Computed values

bare Mo(110), Mo(CO)6 adsorbed on a full inhibitor layer of ethanethiol (bound by EtSH → C2H5S* + ½ H2; 5.9 per nm²), 1.54 nm² cell | r2SCAN+rVV10 (remark: not checked against measurements) | E_ads of the molecule (negative = bound) -0.46 eV
amorphous Si3N4 with 4.3 NH2 and 4.3 NH per nm², SiH3(NSi2H6) adsorbed, 1.16 nm² cell | ωB97M-V//r2SCAN+rVV10 (remark: not checked against measurements; one patch of a glass that a learned potential made; the slab has a lower form) | E_ads of the molecule (negative = bound) -0.79 eV
amorphous WO3 with an OH density of 4.1 nm⁻², as a model of native W oxide, MoO2Cl2 adsorbed on a full inhibitor layer of butanethiol (bound by BuSH + OH* → C4H9S* + H2O; 4.1 per nm²), less one molecule per cell,, 1.46 nm² periodic slab model | optB88-vdW//r2SCAN+rVV10 (remark: not checked against measurements; includes a rearrangement of the surface; one patch of a glass that a learned potential made) | E_ads of the molecule (negative = bound) -1.01 eV
model SiOCH: methylated a-SiO2, 2.8 Si-CH3 nm⁻², 1.4 OH nm⁻², bis(cyclopentadienyl)ruthenium adsorbed on a full inhibitor layer of (dimethylamino)trimethylsilane (bound by SiMe3(NMe2) + H* → SiC3H9* + C2H7N; 0.7 per nm²), 1.45 nm² periodic slab model | HSE06-D3(BJ)//r2SCAN+rVV10 (remark: not checked against measurements; one patch of a glass that a learned potential made; the slab may have a lower form) | E_ads of the molecule (negative = bound) -0.71 eV